Calculated properties

| Formula | System | Theory | Remark | Segregation energy from the same sort of site in bulk CuAl2 (negative if bound) (most stable site) [eV] |
|---|---|---|---|---|
| Mn substituting for Cu at the (211) twin boundary in θ-CuAl2 | with 1.36 solute atoms per square nanometre | RPBE | not checked against measurements; may include another fault beside the boundary | -0.19 |